tetragonal BiPaO4 (I41/amd)
functional: PBEsol
static dielectric constant κ: 42

trigonal Zr2NbC3 (P-3m1)
functional: r2SCAN
net magnetization: 0.0 μB per atom

monoclinic SiSe (C2/m)
functional: r²SCAN+rVV10
formation energy: -0.3 eV/atom

monoclinic RbUO3Cl (P21/m)
functional: r2SCAN
theoretical density: 5.30 g cm⁻³
formation energy ΔE_cp relative to the most competing phases: -27 meV atom⁻¹
cohesive energy (E_coh): 5.60 eV/atom

orthorhombic K2GeO3 (Cmc21)
functional: r2SCAN
theoretical density: 3.05 g cm⁻³
cohesive energy (E_coh): 4.27 eV/atom
experimental value: K2GeO3 (phase not stated): density 3.4 g/cm³ (294.65 K)

trigonal MgBe2P2 (P-3m1)
functional: r²SCAN, of the electrons alone, at long wavelengths
birefringence: 0.024
n: 2.938

monoclinic KVWO6 (Cc)
functional: r2SCAN
formation energy: -2.4 eV/atom

hexagonal ScCrC2 (P63/mmc)
functional: PBE
formation energy: -0.4 eV/atom